Computed values

HSE gives BiSb3SeTe5 in No. 8 (remark: doubtful: the step to a band edge, which was taken from another method's bands, may not hold here) a calculated band gap of 0.00 eV.